Calculated properties

1. reaction Mo(CH2CHCH2)Cp(CO)2* → Mo(CH2CHCH2)(CO)2* + (Cp)* on Mo(110) precovered with 1.7 (Cp) per nm², simulation cell of 1.75 nm² in the surface plane: harmonic transition-state theory on optB88-vdW//rev-vdW-DF2 (remark: the same calculation in rev-vdW-DF2 missed its lab check on clean surfaces' barriers; a lower path may have been missed; only an estimate, as no saddle converged; may be too fast, as any rise to the separated fragments isn't counted; DFT didn't follow the whole path) log10 of the reactive sticking coefficient at 300 °C, neglecting site blocking by the layer 0.0
2. the reaction Ru(cymene)(chd)* → Ru(chd)* + cymene* on Ru(0001) precovered with 10.1 H per nm², 1.59 nm² cell, chd: 1,3-cyclohexadiene, cymene: p-cymene: harmonic transition-state theory on rev-vdW-DF2 (remark: this method missed its lab check on clean surfaces' barriers; the search may have missed a lower arrangement of the layer; the path may rise further; any barrier to entering the layer is left out; only an estimate, as no saddle converged; may be too fast, as any rise to the separated fragments isn't counted) log10 of the reactive sticking coefficient at 300 °C, neglecting site blocking by the layer -1.1
3. dissociation of adsorbed Si₃H₈ into adsorbed SiH₃SiHSiH₃ and H on Ni/Si-terminated NiSi(010) (b < a < c setting): harmonic transition-state theory on rev-vdW-DF2 (remark: this method missed its lab check on barriers; further bonds break past the saddle) log10 of the reaction probability per gas-surface collision at 300 °C 0.0
4. bond scission in SiI₄* giving SiI₃* + I* on Si-terminated tetragonal MoSi₂(112) after adsorption of an additional 7.3 Si atoms nm⁻², simulation cell of 1.24 nm² in the surface plane: harmonic transition-state theory on RPBE//rev-vdW-DF2 (remark: the search may have missed a lower arrangement of the layer) log10 of the reaction probability per gas-surface collision at 300 °C -12.8
5. reaction Al(acac)Cl2* → AlCl2* + acac* on Al-terminated θ-CuAl2(001), acac: acetylacetonate: harmonic transition-state theory on r2SCAN+rVV10//rev-vdW-DF2 (remark: the same calculation in rev-vdW-DF2 missed its lab check on barriers; DFT didn't follow the whole path) log10 of the reaction probability per gas-surface collision at 300 °C 0.0
6. the reaction ZnCl2* → ZnCl* + Cl* on Rh(111) precovered with 11.9 Zn per nm², 1.01 nm² cell: harmonic transition-state theory on RPBE//rev-vdW-DF2 (remark: the surface itself rearranges) log10 of the reaction probability per gas-surface collision at 300 °C 0.0
7. the reaction Ni(PF3)4* → Ni(PF3)3* + PF3* on Ni-terminated δ-Ni2Si(100) (axes b < a < c): harmonic transition-state theory on RPBE//rev-vdW-DF2 (remark: the barrier may be too low, as DFT didn't follow the whole path; no saddle, as the path falls straight to the products; a reactant or product has no intact minimum) log10 of the reaction probability per gas-surface collision at 300 °C -16.6
8. the reaction RuO4* → RuO3* + O* on Al-terminated RuAl(100) precovered with 6.5 CH3 per nm², 1.07 nm² cell: harmonic transition-state theory on rev-vdW-DF2 (remark: this method missed its lab check on clean surfaces' barriers; the barrier may be too high, as the path starts above the reactants' lowest state; the saddle has no imaginary mode on a rigid slab; the layer rearranges into a higher form than its reference, and a lower one may exist; may be too fast, as any rise to the separated fragments isn't counted) log10 of the reactive sticking coefficient at 300 °C, neglecting site blocking by the layer 0.0
9. the reaction SiCl2I2* → SiClI2* + Cl* on Si-terminated PtSi(011) (axes b < a < c): harmonic transition-state theory on r2SCAN+rVV10//rev-vdW-DF2 (remark: the same calculation in rev-vdW-DF2 missed its lab check on barriers; further bonds break past the saddle) log10 of the reaction probability per gas-surface collision at 300 °C -2.1
10. surface reaction SiH₃I_ad → SiH₃_ad + I_ad on Si-precovered, Si-terminated C54-TiSi₂(111) (15.4 Si_ad nm⁻²), simulation cell of 1.36 nm² in the surface plane: harmonic transition-state theory on RPBE//rev-vdW-DF2 (remark: the surface itself rearranges; the layer is metastable) log10 of the reaction probability per gas-surface collision at 300 °C -9.1
11. the reaction Ni(PF3)4* → Ni(PF3)3* + PF3* on Al/Ni-terminated NiAl(110) precovered with 4.9 Al(CH3) per nm², 1.64 nm² cell: harmonic transition-state theory on RPBE//rev-vdW-DF2 (remark: any barrier to entering the layer is left out; only an estimate, as no saddle converged) log10 of the reactive sticking coefficient at 300 °C, neglecting site blocking by the layer -25.6
12. decomposition of surface-bound AlHF₂ to surface-bound AlHF and fluorine adatom on Ir(111): harmonic transition-state theory on optB88-vdW//rev-vdW-DF2 (remark: the same calculation in rev-vdW-DF2 missed its lab check on barriers; the barrier may be too low, as DFT didn't follow the whole path; the barrier may be far too high, as the path may not begin at the reactant's lowest pose) log10 of the reaction probability per gas-surface collision at 300 °C -4.1